Calculated properties

r2SCAN molecular dynamics predicts that the recoil ejection of Mg from the surface of MgO(100), initially bare, with O swapped for 2 F at 5.7 nm⁻² (θ = 0° kick along the outward normal to Mg, 13.44 eV, anchored by 1 Mg-O and 4 Mg-F bonds, 0.16 Å below the highest atom, 1.41 nm² cell, 0 K, single trajectory) has a vertical rise Δz of Mg at 53.37 fs of 3.55 Å, a vertical rise Δz of Mg at 68.48 fs of 4.09 Å and a vertical rise Δz of Mg at 82.92 fs of 4.53 Å.